{"compound": "amorphous InGaZnO₄ generated with a cooling rate of 3 K/ps", "system": "Ga atom (neighbours O at 1.83, 1.91, 1.91, 1.99 and 2.13 Å; H at 2.13 Å; nearest metal Ga at 2.89 Å; 2.13 Å from the defect) at interstitial H (charge 0; as H on metal; nearest metals In at 2.0 Å, Ga at 2.1 Å, Ga at 2.7 Å, Ga at 2.7 Å and In at 2.8 Å)", "method": "HSE06 on r2SCAN geometries", "remark": "a learned potential made the glass; the structure isn't a minimum in HSE06; this form is never the stable one in HSE06", "atomic s spin population ρ_s in the PAW sphere [electrons]": -0.004, "p-projected spin density integrated over the atomic PAW sphere [electrons]": -0.004, "l = 2 spin population in the atom's PAW augmentation sphere [electrons]": 0.007}
{"compound": "Ga₂O₃ (amorphous)", "system": "O atom (neighbours Ga at 1.89 Å (which has 4 O), Ga at 1.89 Å (4 O), Ga at 1.90 Å (3 O); 5.6 Å from the defect) at an O vacancy holding one H (charge 0; as H on metal; the missing O was bonded to 3 Ga; nearest metals Ga at 1.7 Å, Ga at 1.8 Å, Ga at 2.4 Å, Ga at 3.0 Å and Ga at 3.2 Å)", "method": "DFT-r2SCAN", "remark": "a learned potential made the glass; this form is never the stable one in HSE06", "atomic s spin population ρ_s in the PAW sphere [electrons]": 0.012, "p-projected spin density integrated over the atomic PAW sphere [electrons]": 0.111}